DFT results

Crystal & Space group & Functional & Density [g/cm³] & Energy above competing phases [meV/atom] & Cohesive energy [eV/atom] & States at Fermi level [per eV per atom] \\
\hline
V$_3$MoP$_4$ & P-6m2, No. 187 & r²SCAN & 5.70 & 39 & 4.98 & 0.42 \\